r2SCAN+U gives Fe2O(PO4) [C2/c] a formation enthalpy of -2.1 eV per atom.
r2SCAN+rVV10 predicts that BeP2O6 [I41/a] has a formation enthalpy of -2.5 eV per atom.
HSE06 predicts that SrMgSn$_2$O$_6$ [P-31m, No. 162] has a formation enthalpy of -2.2 eV per atom.
r2SCAN+rVV10 predicts that Cu$_4$TiS$_4$ [I-42m, No. 121] has a formation enthalpy of -0.7 eV per atom.
r2SCAN predicts that NaMgP [Pnma] has a formation enthalpy of -0.8 eV per atom.
vdW-DF3-opt2 gives Pb$_3$TeI$_3$Cl [P-3m1, No. 164] a formation enthalpy of -0.7 eV per atom.
r2SCAN+rVV10 predicts that Al$_4$Te$_3$SBr$_4$ [P1, No. 1] has a formation enthalpy of -0.9 eV per atom.
r2SCAN gives Na$_2$LuZn$_3$Ge$_3$ [P3m1, No. 156] a formation enthalpy of -0.3 eV per atom.
r2SCAN predicts that CsBrF [I4/mmm, No. 139] has a formation enthalpy of -2.0 eV per atom.
r2SCAN gives Y5PdTe4 [I4/m] a formation enthalpy of -1.4 eV per atom.
r2SCAN+rVV10 gives Na$_5$BaPbBi [R3m, No. 160] a formation enthalpy of -0.4 eV per atom.
r2SCAN+rVV10 gives SnGeTe$_2$ [Cm, No. 8] a formation enthalpy of -0.2 eV per atom.
r2SCAN+U gives NiMnI$_4$ [Imma, No. 74] a formation enthalpy of -0.6 eV per atom.
r2SCAN+rVV10 predicts that potassium metatitanate [Pna2$_1$, No. 33] has a formation enthalpy of -2.7 eV per atom. Measurements on K2TiO3 (Cmcm) find a formation enthalpy of -1610 kJ/mol, or -2.781 eV/atom.
r2SCAN+rVV10 predicts that vanadium dioxide fluoride [Cc, No. 9] has a formation enthalpy of -2.7 eV per atom.
r2SCAN predicts that Li5Sn [P6/mmm] has a formation enthalpy of -0.3 eV per atom.
r2SCAN predicts that YIr$_3$C [Pm-3m, No. 221] has a formation enthalpy of -0.2 eV per atom.
r2SCAN+rVV10 predicts that InNbS$_2$ [P-6m2, No. 187] has a formation enthalpy of -1.0 eV per atom.
r2SCAN gives Zr7B10N2 [P-3m1] a formation enthalpy of -1.2 eV per atom.
r2SCAN+D4 predicts that molybdic oxide [P4/nmm, No. 129] has a formation enthalpy of -2.1 eV per atom. In experiments on MoO3 (MoO3 type, Pnma), the formation enthalpy is -745.6 kJ/mol, or -1.932 eV/atom (298 K).
r2SCAN+rVV10 gives TlBa2Br3F2 [I4/mmm] a formation enthalpy of -2.8 eV per atom.
r2SCAN+rVV10 predicts that LuAl [Pbcm, No. 57] has a formation enthalpy of -0.4 eV per atom.
r2SCAN gives CsRh$_2$Si$_2$ [I4/mmm, No. 139] a formation enthalpy of -0.6 eV per atom.
r2SCAN+rVV10 gives NaYCl$_4$ [P-1, No. 2] a formation enthalpy of -2.5 eV per atom.